Li2Sc3Zr5N9 (P2/m)
functional: DFT (r2SCAN)
crystallographic density Dx: 5.62 g/cm³
decomposition energy ΔEd (compound minus competing phases): 44 meV/atom
cohesion energy: 6.40 eV per atom
density of states at the Fermi energy: 0.17 per eV per atom

Ba12MoSn4P10Cl (P1)
functional: r2SCAN+rVV10
magnetic moment: 0.00 μB per atom

CsLa2AgSe4 (Cmcm)
functional: r2SCAN+rVV10
magnetic moment: 0.00 μB per atom

NbNiAl (F-43m)
functional: DFT (r2SCAN)
compression modulus: 162 GPa

BaNb3O6 (Immm)
functional: DFT (r2SCAN)
remark: the magnetic order is undecided
magnetic moment: 0.04 μB per atom

Tl2MoO6 (I41/acd)
functional: hybrid DFT (HSE06)
computed band gap: 1.45 eV

Y3As5O12 (R3)
functional: hybrid DFT (HSE06)
cell volume per atom: 14.8 Å³/atom

Ba2Bi (I4/mmm), (112) surface
functional: r2SCAN+rVV10
work function φ: 2.48 eV